First-principles data

Compound, Symmetry, Case, Method, Result
NbSn2S4Se2, "P3m1, trigonal", "Bi atom occupying a Se lattice site (next to 3 Sn), substitution level 1/8", r2SCAN, DOS near EF (about ±0.4 eV) 0.328 states/eV per atom
ordered CdSe0.5Te0.5, "P3m1, trigonal", -, PBEsol, bulk modulus 45 GPa
ordered Sn0.5Ge0.5, -, "(100) thin film, approx. thickness 11 Å, Si instead of the outermost Sn", r2SCAN, DOS near EF (about ±0.2 eV) 0.409 states/eV per atom
ordered Mg0.5Cd0.5SnO3, "R3, rhombohedral", "neutral Sn vacancy (site 2 of 2), 40-atom cell, chemical potentials of the pure elements", SevenNet-l3i5 (machine-learned potential), defect formation energy 9.72 eV